Calculated properties

crystal; symmetry; theory; density of states at the Fermi level [per eV per atom]
HoNi9In2; No. 127; DFT-r2SCAN; 0.77
Sr2MgPt4Al3; No. 115; DFT-r2SCAN; 0.40
NbRh2Au; P4/mmm; DFT-r2SCAN; 0.28
Y6Ru2Bi; No. 71; DFT-r2SCAN; 0.68
VNi15Al4; No. 123; DFT-r2SCAN; 0.49
Rh4InSb3; No. 6; DFT-r2SCAN; 0.19
Sr4Al5Ge6; No. 36; DFT-r2SCAN; 0.26
FeCu6Zn5; No. 65; DFT-r2SCAN; 0.32
La2Pd3CuGa4; No. 115; DFT-r2SCAN; 0.63
Ni2CrSnO6; No. 146; r2SCAN+U; 0.35
Y3Au; Pnma; DFT-r2SCAN; 0.95
Co3Ir; Pm-3m; DFT-r2SCAN; 0.80
ScPd2Al; No. 194; DFT-r2SCAN; 0.68
TaVFe2; No. 123; DFT-r2SCAN; 0.81
Hf2WCr3; No. 166; DFT-r2SCAN; 0.43
ZrTa3V8; No. 156; DFT-r2SCAN; 1.16
ZrRhAl; Pnma; DFT-r2SCAN; 0.52
ScCu2Ga2; No. 129; DFT-r2SCAN; 0.47
La2Au5Zn5; No. 47; DFT-r2SCAN; 0.54
Pd4Au2Ga; No. 1; DFT-r2SCAN; 0.33
quadruple perovskite CeCu3Mn4O12; -; r2SCAN+U; 0.21
Ca2La2In2N; No. 141; DFT-r2SCAN; 0.42
CaPtAu; No. 74; DFT-r2SCAN; 0.29
Zr5Sb; No. 12; DFT-r2SCAN; 0.97
ScAl; No. 55; DFT-r2SCAN; 0.53
Y3Sc5S8; No. 166; DFT-r2SCAN; 0.53
TiFePd4; No. 65; DFT-r2SCAN; 0.56
Sr4InO5; No. 79; DFT-r2SCAN; 0.14
BaAu4Sb4; No. 86; r2SCAN+rVV10; 0.30
La2Pt3CuZn4; No. 115; DFT-r2SCAN; 0.49
Ca2Ir4ZnP3; No. 115; DFT-r2SCAN; 0.28
Ni9Sn2S2; No. 119; DFT-r2SCAN; 0.53